{"compound": "Y8Mg2In", "space_group": "C2/m, No. 12", "method": "r2SCAN", "quadrupole coupling size (In) [MHz]": 71.9, "highest NQR line (In) [MHz]": 11.9}
{"compound": "Ca3Ni4In2", "space_group": "C2/m, No. 12", "method": "r2SCAN", "resistivity times mean free path along worst axis [×10⁻¹⁶ Ω m²]": 31.5}
{"compound": "Ca4Ag3F12", "space_group": "Im-3, No. 204", "method": "r2SCAN", "Curie temperature [K]": 1.8, "mean field temperature [K]": 2.0, "Curie Weiss temperature [K]": 2.0, "magnon bandwidth [meV]": 5.1}
{"compound": "Hg3(SeO4)(TeO3)2", "space_group": "P2_1, No. 4", "method": "r2SCAN+rVV10", "electron mass (at 9° from c) [m_e]": 0.74, "electron mass (along b) [m_e]": 1.2, "electron mass (at 9° from the normal to the bc plane) [m_e]": 2.0}
{"compound": "CsTlTiSe3", "space_group": "C2/m, No. 12", "method": "r2SCAN+rVV10", "electron density of states mass [m_e]": 7.9, "effective density of conduction states at 300 K [per cm³]": 5.6e+20, "distance to the next conduction band [eV]": 0.60, "hole mass [m_e]": 2.8, "hole density of states mass [m_e]": 7.8, "effective density of valence states at 300 K [per cm³]": 5.5e+20}
{"compound": "AuIn5Se8", "space_group": "P-42m, No. 111", "method": "r2SCAN+rVV10", "band centre from the valence band top (filled shells, Se 4p) [eV]": -3.00}
{"compound": "Mg14CuZn", "space_group": "P-6m2", "method": "r2SCAN", "formation energy [eV/atom]": 0.02}
{"compound": "TaAu3Po4", "space_group": "P-43m, No. 215", "method": "r2SCAN shifted to the HSE06 gap + SOC", "refractive index at long wavelengths": 3.53, "electronic permittivity": 12.4, "refractive index at 589 nm": 4.14, "onset of direct absorption at 1 per μm [eV]": 1.20, "computed onset above band gap [eV]": 0.42, "onset of direct absorption at 10 per μm [eV]": 1.55}